{"formula": "Pd_4 on a bare (110)-oriented rutile TiO2 substrate", "case": "most stable configuration found, no reaction with the surface", "xc": "HSE06+D3(BJ)//r²SCAN+rVV10", "remark": "the same calculation in r2SCAN+rVV10 missed its lab check; depends on the slab's thickness", "energy gain per atom on clustering of isolated adatoms (positive if clustering is favorable) [eV]": 0.61, "energy released per atom on forming the adsorbed cluster from free gas-phase atoms (positive if exothermic) [eV]": 2.22, "splitting energy into 2-atom + 2-atom adsorbed clusters [eV]": 1.52}
{"formula": "Fe3 cluster on Rh(111)", "case": "most stable configuration found, no reaction with the surface", "xc": "r²SCAN+rVV10", "remark": "this method missed its lab check; the slab's magnetism may be an artefact", "energy gain per atom on clustering of isolated adatoms (positive if clustering is favorable) [eV]": 0.17, "reaction energy for cluster(N) → cluster(N−1) + isolated adatom, all adsorbed [eV]": 0.37, "energy per atom relative to the bulk metal [eV]": 0.44, "energy released per atom on forming the adsorbed cluster from free gas-phase atoms (positive if exothermic) [eV]": 4.44}
{"formula": "Sb_2/CoSi2(111) (bare, Si-Co-Si-terminated)", "case": "most stable configuration found, no reaction with the surface", "xc": "r²SCAN+rVV10", "remark": "this method missed its lab check", "energy gain per atom on clustering of isolated adatoms (positive if clustering is favorable) [eV]": -0.27, "reaction energy for cluster(N) → cluster(N−1) + isolated adatom, all adsorbed [eV]": -0.54, "energy released per atom on forming the adsorbed cluster from free gas-phase atoms (positive if exothermic) [eV]": 3.74}
{"formula": "Sb_n (n = 6) on O-precovered W(110) (½ ML O in threefold hollows, 2×1 periodicity)", "case": "most stable configuration found, no reaction with the surface", "xc": "RPBE", "remark": "the same calculation in r2SCAN+rVV10 missed its lab check; the flat form isn't level", "energy gain per atom on clustering of isolated adatoms (positive if clustering is favorable) [eV]": -0.26, "reaction energy for cluster(N) → cluster(N−1) + isolated adatom, all adsorbed [eV]": -0.16, "energy released per atom on forming the adsorbed cluster from free gas-phase atoms (positive if exothermic) [eV]": 2.40, "splitting energy into 3-atom + 3-atom adsorbed clusters [eV]": -1.29}